With DFT (PBEsol), we obtain for LiAlSe2 (I-42d, no. 122) a hole effective mass mh* harmonically averaged over directions of 0.537 m_0.
With DFT (r2SCAN), we obtain for SnPbMg2Se2Te2 (P3m1) a hole effective mass mh* harmonically averaged over directions of 0.534 m_0 and a 50th-percentile optical transition energy of 4.053 eV.
With rev-vdW-DF2, we obtain for H2HgF4 (C2/m, no. 12) (remark: doubtful) a hole effective mass mh* harmonically averaged over directions of 4.583 m_0.
Calculations on Na5PO4Te (P4/nmm) with AM05 (remark: doubtful) yield a hole effective mass mh* harmonically averaged over directions of 1.683 m_0.
Calculations on Hf2SiGeO8 (I-4m2) with DFT (r2SCAN) yield a hole effective mass mh* harmonically averaged over directions of 2.619 m_0 and a 50th-percentile optical transition energy of 10.24 eV.
Calculations on Zn2Si2P3Bi (C2, no. 5) with DFT (PBEsol) yield a hole effective mass mh* harmonically averaged over directions of 0.207 m_0.
With HISS, we obtain for C23H6F10O2S2 (P-1, no. 2) (external pressure of 2 GPa) (remark: doubtful) a hole effective mass mh* harmonically averaged over directions of 1.944 m_0.
With DFT (LDA), we obtain for Ba2SrS3 (P-3m1, no. 164) a hole effective mass mh* harmonically averaged over directions of 0.498 m_0.
With WC, we obtain for NaCaLuH6 (P-6, no. 174) a hole effective mass mh* harmonically averaged over directions of 1.511 m_0.
With HSE06+D3, we obtain for C4H8N2O2Se (P-1, no. 2) (remark: doubtful: the cell may not be fully relaxed) a hole effective mass mh* harmonically averaged over directions of 3.898 m_0.
Calculations on LiNbFeSn (F-43m, no. 216) with DFT (PBEsol) yield a hole effective mass mh* harmonically averaged over directions of 0.897 m_0, a Voigt–Reuss–Hill shear modulus of 81.08 GPa, a modulus of elasticity (Hill average) of 207.6 GPa, an elastic constant C11 of 257.7 GPa and an elastic constant C12 of 106.9 GPa.
With SCAN, we obtain for CrFCl2 (Immm, no. 71) (+1% isotropic strain within the (001) plane) a hole effective mass mh* harmonically averaged over directions of 1.923 m_0 and a largest local magnetic moment (spin contribution) of 2.880 μB.
With r²SCAN+D3(BJ), we obtain for C14H12Br4 (P-1, no. 2) (external pressure of 0.5 GPa) (remark: doubtful) a hole effective mass mh* harmonically averaged over directions of 1.640 m_0.
Calculations on Al4SnSiTe2 (I-4, no. 82) with DFT (PBEsol) yield a hole effective mass mh* harmonically averaged over directions of 0.210 m_0.
With DFT (LDA), we obtain for C3H7NO2Te (P2_12_12_1, no. 19) (remark: doubtful) a hole effective mass mh* harmonically averaged over directions of 6.224 m_0.
With DFT (r2SCAN), we obtain for Rb3SbF6 (R3, no. 146) (+2% (0001) biaxial strain, out-of-plane dimension fixed) (remark: doubtful) a hole effective mass mh* harmonically averaged over directions of 6.753 m_0.